Compound & Symmetry & System & experimental value & Method & Remark & Result \\
\hline
Hf2TiCu4Si4 & C2/m, monoclinic & neutral silicon vacancy (next to 6 Cu, 2 Hf and 1 Ti), pure-element reservoirs, 33-atom supercell & - & TM & doubtful: it includes the strain energy of another functional's geometry & defect formation energy 2.46 eV \\
H2V2O5 & C2/m, monoclinic & (100) surface plane, 6.0-Å-thick slab & - & GGA-PBEsol & - & density of states within about 0.2 eV of the Fermi level 0.349 states/eV per atom; spin polarisation near the Fermi level 95.50 %; largest spin moment on one atom 0.779 μB \\
Hf2TiMoSi2 & P21/m, monoclinic & (100) surface plane, 13.8-Å-thick slab & - & HSE & doubtful: it includes the strain energy of another functional's geometry & surface energy 2.65 J/m2 \\
Na2ReI6 & P-31m, trigonal & - & - & BEEF-vdW & not the ground state; doubtful & mean electron mass 1.05 m_e \\
Ag8Cu & P-1 & - & - & TM & - & density of states within about 0.2 eV of the Fermi level 0.260 states/eV per atom \\
GdRu4Sn6 & I-42m, tetragonal & - & - & HSE & - & density of states within about 0.4 eV of the Fermi level 0.438 states/eV per atom; spin polarisation near the Fermi level -2.52 %; largest spin moment on one atom 7.138 μB \\
Sc6RuP2 & P31m & neutral Sc vacancy (12-fold site), 27-atom cell, from the pure elements & - & r2SCAN+D3(BJ)-ATM & - & defect formation energy 1.57 eV \\
Ba3Mn3Zn3Se8S & Cm, monoclinic & far configuration & - & r2SCAN+rVV10 & not the ground state & calculated widest gap near the Fermi level 1.310 eV; calculated gap between filled and empty levels 1.310 eV \\
HfVMn4 & F-43m & Ta substituting for Hf, 1 in 4 & - & TM & - & density of states within about 0.4 eV of the Fermi level 1.345 states/eV per atom; spin polarisation near the Fermi level 11.56 % \\
GaAlS3 & Cmc21 & sheet, 2 layers & - & r2SCAN+D3(BJ) & - & electron affinity 3.72 eV \\
Ca5S4Se & C2/m, monoclinic & (110) surface plane, 7.6-Å-thick slab & - & MS1 & - & ionization energy 4.66 eV \\
SiSbS3 & R-3, rhombohedral & - & - & r2SCAN+D3(BJ) & - & onset of strong absorption (10 per μm) 2.126 eV; reflectance at 589 nm 35.54 %; extinction coefficient at 589 nm 0.450; refractive index at 193 nm 1.614; extinction coefficient at 193 nm 1.448 \\
LaSi & - & (001) film, about 12 Å thick & - & GGA-PBEsol & - & density of states within about 0.2 eV of the Fermi level 0.934 states/eV per atom \\
Mn3Sb & - & (111)-oriented film, t ≈ 9 Å, outermost Mn atoms replaced with Rh & - & PBEsol+SOC & - & net moment 0.93 μB/atom \\
Pb2Ti3O8 & P-1, triclinic & antimony-on-lead substitution, 1 out of 4 & - & vdW-DF-cx & doubtful: it includes the strain energy of another functional's geometry & substitution energy 1.83 eV \\
RbK2Bi & P-6m2 & - & - & WC & doubtful: it includes the strain energy of another functional's geometry & energy of formation -0.47 eV/atom \\
Ge2Si & Cm, monoclinic & gallium-on-silicon substitution (site 2 of 4), with 4.17% gallium & - & HSE & - & calculated widest gap near the Fermi level 0.690 eV; calculated gap between filled and empty levels 0.000 eV \\
Rb2TeBr4I2 & I4/m, tetragonal & neutral tellurium-on-iodine antisite defect, pure-element reservoirs, 36-atom supercell & - & r²SCAN & - & defect formation energy 2.03 eV \\
TaW2Mo & - & (010)-oriented film, around 11 Å in thickness, indices relative to the ordered structure's axes & - & MS-PBEl & - & density of states within about 0.2 eV of the Fermi level 0.617 states/eV per atom \\
Zn2SiO4 phase II & - & - & Zn2SiO4 (willemite, R-3): formation enthalpy = -1584 kJ/mol (298 K) & SevenNet-0 (machine-learned potential) & - & energy of formation -2.06 eV/atom \\
Ca2Ir4NiP3 & P-4m2, tetragonal & - & - & HSEsol & - & density of states within about 0.4 eV of the Fermi level 0.414 states/eV per atom \\
Ta6CN2 & P-3m1 & - & - & r²SCAN & - & lattice constant a 3.095 Å; lattice constant c 14.65 Å \\
cinnabar-type HgTe & - & scandium-on-mercury substitution, 1 out of 12 & - & HSE & - & calculated gap between filled and empty levels 0.000 eV \\
Hf2Ni12P7 & P-6, hexagonal & titanium-on-hafnium substitution (15-fold site), 1 out of 4 & - & GGA-PBEsol & - & substitution energy 0.42 eV \\